DFT results

[RPBE//r2SCAN+rVV10] F-terminated Si(111) (one F per surface Si atom), etch step (*Si)SiF3 + H2O(g) → *SiH + SiF3(OH)(g) (H2O breaking the last Si-Si back bond; once the site has reacted with 2 F2), cell area 1.15 nm² (remark: r2SCAN+rVV10 missed its lab check on barriers; an adsorbed atom starts beneath the surface; other bonds change too): barrier height ΔE‡ above the adsorbed pre-reaction complex = 0.59 eV, energy of the transition state with respect to the infinitely separated reactants = 0.73 eV, effective activation energy E_a,eff (largest rise from any state to any subsequent state, desorption included) = 0.73 eV
[ωB97M-V//r2SCAN+rVV10 with a CCSD(T) cluster correction] OH-covered amorphous SiO2 (4.1 nm⁻²), etch step (*O)3SiF + HCl(g) → (*O)2SiClF + *OH (HCl breaking the Si-O back bond), initial bond lengths at one Si site: Si–F 1.59 Å, Si–O 1.60, 1.63, 1.63 Å, cell area 1.45 nm² (remark: r2SCAN+rVV10 missed its lab check on barriers; one patch of a glass that a learned potential made; one site of one small amorphous model; the reference surface relaxed to a lower form; the surface is metastable, as it has a lower form): barrier height measured from the adsorbed state = 1.55 eV, E_TS − E_separated reactants = 1.19 eV, energy barrier for the back reaction = 1.63 eV